{"compound": "W", "space_group": "Im-3m", "system": "jump of one solute Ta atom into a neighboring W vacancy, 2.74 Å jump with fractional vector 0.5, 0.5, 0.5", "method": "r2SCAN + a wind-force scattering model", "remark": "this method missed its lab check; its sign is often wrong in transition metals", "electron-wind coefficient K = Z*_wind ρ for current along the jump (negative for a push along the electron flow) [uOhm cm]": 45}
{"compound": "orthorhombic ZrAl", "space_group": "Cmcm", "system": "vacancy-mediated Al self-diffusion jump, migration path of 4.28 Å, initial-to-final site vector (1, -0.14, 0.5) in crystal coordinates", "method": "PBEsol + a wind-force scattering model", "remark": "the same calculation in r2SCAN missed its lab check; not relaxed in its magnetic state; may depend on the cell's size; another atom leaves its site on the way; its sign is often wrong in transition metals", "electron-wind coefficient K = Z*_wind ρ for current along the jump (negative for a push along the electron flow) [uOhm cm]": -136}
{"compound": "HfSi", "space_group": "Pnma", "system": "jump of one host Si atom into a neighboring Si vacancy, 2.45 Å jump with fractional vector -0.09, 0.5, 0.28", "method": "RPBE + a wind-force scattering model", "remark": "the same calculation in r2SCAN missed its lab check; its sign is often wrong in transition metals", "electron-wind coefficient K = Z*_wind ρ for current along the jump (negative for a push along the electron flow) [uOhm cm]": -99}
{"compound": "cubic elemental silver", "space_group": "Fm-3m", "system": "exchange of a solute Si atom with a neighboring Ag vacancy, migration path of 2.9 Å, initial-to-final site vector (0, 0.5, 0.5) in crystal coordinates", "method": "r2SCAN + a wind-force scattering model", "remark": "this method missed its lab check", "electron-wind coefficient K = Z*_wind ρ for current along the jump (negative for a push along the electron flow) [uOhm cm]": -559}
{"compound": "monoclinic CuAl", "space_group": "C2/m", "system": "vacancy-mediated Al self-diffusion jump, monoclinic cell, β = 125°, initial site 2d (Al), final site 4i (Al, nearest-neighbor distance 2.50 Å, to Cu), separation 2.88 Å, jump vector (-0.12, 0, -0.5) in units of the lattice vectors", "method": "LAK + a wind-force scattering model", "remark": "the same calculation in r2SCAN missed its lab check", "electron-wind coefficient K = Z*_wind ρ for current along the jump (negative for a push along the electron flow) [uOhm cm]": -67}
{"compound": "tetragonal niobium trialuminide", "space_group": "I4/mmm", "system": "vacancy-mediated Nb self-diffusion jump, 3.83 Å hop along (-1, 0, 0) in fractional coordinates, D0_22 phase", "method": "LAK + a wind-force scattering model", "remark": "the same calculation in r2SCAN missed its lab check; the scattering model may not suit this case; may be far off, as the crystal has few carriers; another atom leaves its site on the way; its sign is often wrong in transition metals", "electron-wind coefficient K = Z*_wind ρ for current along the jump (negative for a push along the electron flow) [uOhm cm]": -448}
{"compound": "hexagonal ruthenium metal", "space_group": "P63/mmc", "system": "exchange of a solute In atom with a neighboring Ru vacancy, migration path of 2.64 Å, initial-to-final site vector (0.33, 0.67, 0.5) in crystal coordinates", "method": "r2SCAN + a wind-force scattering model", "remark": "this method missed its lab check; its sign is often wrong in transition metals", "electron-wind coefficient K = Z*_wind ρ for current along the jump (negative for a push along the electron flow) [uOhm cm]": 70, "electron-wind coefficient K = Z*_wind ρ for current along c (negative for a push along the electron flow) [uOhm cm]": 80, "wind-force coefficient K, product of the wind effective valence and the resistivity, with current normal to the c axis (negative = pushed with the electron flow) [uOhm cm]": 52}
{"compound": "Nb", "space_group": "Im-3m", "system": "jump of one solute Si atom into a neighboring Nb vacancy, 2.86 Å jump with fractional vector 0.5, 0.5, 0.5", "method": "r2SCAN + a wind-force scattering model", "remark": "this method missed its lab check; its sign is often wrong in transition metals", "electron-wind coefficient K = Z*_wind ρ for current along the jump (negative for a push along the electron flow) [uOhm cm]": 70}
{"compound": "tetragonal copper dialuminide", "space_group": "I4/mcm", "system": "vacancy-mediated Cu self-diffusion jump, migration path of 2.4 Å, initial-to-final site vector (0, 0, -0.5) in crystal coordinates", "method": "RPBE + a wind-force scattering model", "remark": "the same calculation in r2SCAN missed its lab check", "electron-wind coefficient K = Z*_wind ρ for current along the jump (negative for a push along the electron flow) [uOhm cm]": -145}
{"compound": "orthorhombic Al2Ti", "space_group": "Cmmm", "system": "vacancy-mediated Ti self-diffusion jump, 2.99 Å hop, jump vector (0.5, 0.19, 0) in fractional coordinates, a < b", "method": "RPBE + a wind-force scattering model", "remark": "the same calculation in r2SCAN missed its lab check; rough, as the atom's moment jumps along the path; not relaxed in its magnetic state; its sign is often wrong in transition metals", "electron-wind coefficient K = Z*_wind ρ for current along the jump (negative for a push along the electron flow) [uOhm cm]": -74}
{"compound": "orthorhombic calcium monosilicide", "space_group": "Cmcm", "system": "vacancy-mediated Ca self-diffusion jump, migration path of 3.83 Å, initial-to-final site vector (-0.5, -0.22, -0.5) in crystal coordinates", "method": "RPBE + a wind-force scattering model", "remark": "the same calculation in r2SCAN missed its lab check; the calculated sign isn't robust", "electron-wind coefficient K = Z*_wind ρ for current along the jump (negative for a push along the electron flow) [uOhm cm]": 8}
{"compound": "cubic tantalum metal", "space_group": "Im-3m", "system": "exchange of a solute Nb atom with a neighboring Ta vacancy, migration path of 2.86 Å, initial-to-final site vector (0.5, 0.5, 0.5) in crystal coordinates", "method": "RPBE + a wind-force scattering model", "remark": "the same calculation in r2SCAN missed its lab check; its sign is often wrong in transition metals", "electron-wind coefficient K = Z*_wind ρ for current along the jump (negative for a push along the electron flow) [uOhm cm]": 124}
{"compound": "hexagonal pentatitanium trisilicide", "space_group": "P63/mcm", "system": "vacancy-mediated Ti self-diffusion jump, Ti(4d) → Ti(6g), d = 3.12 Å, Δr = (-0.08, 0.33, 0.25) in fractional coordinates", "method": "RPBE + a wind-force scattering model", "remark": "the same calculation in r2SCAN missed its lab check; may be far off, as the crystal has few carriers; its sign is often wrong in transition metals", "electron-wind coefficient K = Z*_wind ρ for current along the jump (negative for a push along the electron flow) [uOhm cm]": 102}
{"compound": "orthorhombic Rh2Si", "space_group": "Pnma", "system": "vacancy-mediated Rh self-diffusion jump, jump distance 2.8 Å, (Δx, Δy, Δz) = (-0.37, 0, 0.27) fractional, start: Rh on 4c, dNN(Rh-Si) = 2.47 Å, end: Rh on 4c, dNN(Rh-Si) = 2.39 Å", "method": "RPBE + a wind-force scattering model", "remark": "the same calculation in r2SCAN missed its lab check; its sign is often wrong in transition metals", "electron-wind coefficient K = Z*_wind ρ for current along the jump (negative for a push along the electron flow) [uOhm cm]": -119}
{"compound": "Cu", "space_group": "Fm-3m", "system": "jump of one solute W atom into a neighboring Cu vacancy, 2.53 Å jump with fractional vector 0, 0.5, 0.5", "method": "r2SCAN + a wind-force scattering model", "remark": "this method missed its lab check", "electron-wind coefficient K = Z*_wind ρ for current along the jump (negative for a push along the electron flow) [uOhm cm]": -947}
{"compound": "cubic metallic rhodium", "space_group": "Fm-3m", "system": "exchange of a solute Pd atom with a neighboring Rh vacancy, migration path of 2.69 Å, initial-to-final site vector (0, 0.5, 0.5) in crystal coordinates", "method": "PBEsol + a wind-force scattering model", "remark": "the same calculation in r2SCAN missed its lab check; the calculated sign isn't robust; its sign is often wrong in transition metals", "electron-wind coefficient K = Z*_wind ρ for current along the jump (negative for a push along the electron flow) [uOhm cm]": -17}
{"compound": "trigonal Pt2Al3", "space_group": "P-3m1", "system": "vacancy-mediated Pt self-diffusion jump, migration path of 4.23 Å, initial-to-final site vector (0.33, 0.67, 0.67) in crystal coordinates", "method": "PBEsol + a wind-force scattering model", "remark": "the same calculation in r2SCAN missed its lab check; its sign is often wrong in transition metals; the jump passes through an intermediate minimum", "electron-wind coefficient K = Z*_wind ρ for current along the jump (negative for a push along the electron flow) [uOhm cm]": -337}
{"compound": "tetragonal pentamolybdenum trisilicide", "space_group": "I4/mcm", "system": "vacancy-mediated Si self-diffusion jump, 2.45 Å hop between equivalent Si 4a sites, jump vector (0, 0, -0.5) in fractional coordinates", "method": "RPBE + a wind-force scattering model", "remark": "the same calculation in r2SCAN missed its lab check; the calculated sign isn't robust; its sign is often wrong in transition metals", "electron-wind coefficient K = Z*_wind ρ for current along the jump (negative for a push along the electron flow) [uOhm cm]": 3}
{"compound": "cubic ScAl", "space_group": "Pm-3m", "system": "vacancy-mediated Sc self-diffusion jump, migration path of 3.37 Å, initial-to-final site vector (1, 0, 0) in crystal coordinates", "method": "PBEsol + a wind-force scattering model", "remark": "the same calculation in r2SCAN missed its lab check; may depend on the cell's size; the crystal distorts easily, so it may depend on the cell; the calculated sign isn't robust; its sign is often wrong in transition metals", "electron-wind coefficient K = Z*_wind ρ for current along the jump (negative for a push along the electron flow) [uOhm cm]": -24}
{"compound": "orthorhombic lutetium monosilicide", "space_group": "Cmcm", "system": "vacancy-mediated Lu self-diffusion jump, migration path of 3.75 Å, initial-to-final site vector (0, 0, -1) in crystal coordinates", "method": "RPBE + a wind-force scattering model", "remark": "the same calculation in r2SCAN missed its lab check; its sign is often wrong in transition metals", "electron-wind coefficient K = Z*_wind ρ for current along the jump (negative for a push along the electron flow) [uOhm cm]": -213}
{"compound": "orthorhombic titanium disilicide", "space_group": "Fddd", "system": "vacancy-mediated Si self-diffusion jump, hop distance 2.79 Å, Δx, Δy, Δz = 0.5, -0.18, 0 (fractional), lattice parameters ordered a < b < c", "method": "RPBE + a wind-force scattering model", "remark": "the same calculation in r2SCAN missed its lab check; its sign is often wrong in transition metals", "electron-wind coefficient K = Z*_wind ρ for current along the jump (negative for a push along the electron flow) [uOhm cm]": -272}
{"compound": "orthorhombic titanium monosilicide", "space_group": "Pnma", "system": "vacancy-mediated Ti self-diffusion jump, migration path of 3.19 Å, initial-to-final site vector (-0.35, 0.5, 0.26) in crystal coordinates", "method": "RPBE + a wind-force scattering model", "remark": "the same calculation in r2SCAN missed its lab check; may be far off, as the crystal has few carriers; its sign is often wrong in transition metals", "electron-wind coefficient K = Z*_wind ρ for current along the jump (negative for a push along the electron flow) [uOhm cm]": -114}
{"compound": "hexagonal vanadium disilicide", "space_group": "P6222", "system": "vacancy-mediated Si self-diffusion jump, migration path of 2.56 Å, initial-to-final site vector (0.33, 0.65, 0) in crystal coordinates", "method": "PBEsol + a wind-force scattering model", "remark": "the same calculation in r2SCAN missed its lab check; the calculated sign isn't robust; its sign is often wrong in transition metals", "electron-wind coefficient K = Z*_wind ρ for current along the jump (negative for a push along the electron flow) [uOhm cm]": -12}
{"compound": "orthorhombic HfAl", "space_group": "Cmcm", "system": "vacancy-mediated Hf self-diffusion jump, migration path of 3.25 Å, initial-to-final site vector (1, 0, 0) in crystal coordinates", "method": "PBEsol + a wind-force scattering model", "remark": "the same calculation in r2SCAN missed its lab check; its sign is often wrong in transition metals", "electron-wind coefficient K = Z*_wind ρ for current along the jump (negative for a push along the electron flow) [uOhm cm]": 98}